DFT results

PBEsol predicts that Zr<sub>3</sub>Ir<sub>2</sub>PdZnIn<sub>2</sub> [Amm2] has a V/N of 18 Å^3/atom.

PET-MAD-S 1.6 (machine-learned potential) gives Ca<sub>2</sub>Rh<sub>3</sub>Zn [R-3m] (-1% axial strain in the [0001] direction) a V/N of 18 Å^3/atom.